Task: estimate the r²SCAN result for TaAu<sub>5</sub> [C2/m] (at 3 GPa) (remark: without LO-TO splitting).
Answer: highest zone-center phonon frequency 164 cm⁻¹